DFT results

CdZnSe2 (Pmn21) by r2SCAN+rVV10 → gravimetric heat capacity at constant volume (298 K) 0.284 kJ/(kg K)